a free-standing (110) film of 8 cation layers cut from polar orthorhombic (Pca21) HfO2 (polar axis c, with 1 × (3 O replaced by 2 N) on each face per 36 Å² cell) was studied in PBEsol on r2SCAN+rVV10 geometries (remark: not checked against measurements), where its surface energy (mean of both faces, relative to the crystal and free NH3 and H2O at 0 K) equals 3.5 J/m², its energy relative to the bulk monoclinic (P21/c) phase and free NH3 and H2O at 0 K equals 1057.5 meV per cation, its energy of the crystal that it was cut from relative to the bulk monoclinic (P21/c) phase equals 60.0 meV per cation, its energy change from the bare film (per 3 O replaced by 2 N, taking up NH3 and giving off H2O, negative if favorable) equals 4.149 eV and its magnitude of the difference between its faces' vacuum levels equals 0.01 eV.
a free-standing (011) film of 8 cation layers cut from polar orthorhombic (Pca21) Hf0.5Zr0.5O2 (polar axis c, Hf and Zr in alternate planes, with 1 × (F⁻ added on the positive face and O replaced by F on the negative face) per 37 Å² cell) was studied in r2SCAN on r2SCAN+rVV10 geometries (remark: not checked against measurements), where its surface energy (mean of both faces, relative to the crystal and free HF and H2O at 0 K) equals 0.9 J/m², its energy relative to the bulk monoclinic (P21/c) phase and free HF and H2O at 0 K equals 331.3 meV per cation, its energy of the crystal that it was cut from relative to the bulk monoclinic (P21/c) phase equals 54.6 meV per cation and its vacuum level at the polarization's positive face minus that at its negative face equals 2.04 eV.
a vacuum-separated ZrO₂ (100) slab containing 6 cation planes and constructed from the antipolar orthorhombic structure (space group Pbca) (indexed in a 10.1 × 5.3 × 5.1 Å basis, double-sided HF adsorption, 2 per side per 27 Å² cell) was studied in r2SCAN+rVV10 (remark: not checked against measurements), where its surface energy (mean of both faces, relative to the crystal and free HF at 0 K) equals -0.8 J/m², its energy relative to the bulk monoclinic (P21/c) phase and free HF at 0 K equals -207.7 meV per cation, its energy of the crystal that it was cut from relative to the bulk monoclinic (P21/c) phase equals 21.0 meV per cation and its energy change from the bare film (per HF taken up, negative if favorable) equals -2.455 eV.
Within one-shot HSE06 on r2SCAN+rVV10 orbitals and geometries, a freestanding (001) film of orthorhombic TiO₂ (brookite, space group Pbca) with a thickness of 10 cation layers (bare slab, Miller indices for a 9.2 × 5.4 × 5.1 Å cell) (remark: not checked against measurements) is found to have a surface energy (mean of both faces) of 0.9 J/m².